fluorinated monoclinic HfO2(-111), with 18.3 F per nm², surface Hf atom (bonded to 3 O, 4 F and H; 2.2 Å below the adsorbate-free surface's top heavy atom) beside intact adsorbed SiHMe3, coverage 0.76 per nm²; PBEsol ΔSCF on r2SCAN+rVV10 geometries (remark: its lab check passed, but had no case like this; the surface is metastable, as it has a lower form; a bond of the surface opens; less sure for a transition metal in a compound); Hf 4f7/2 core-level shift with respect to the substrate line 0.77 eV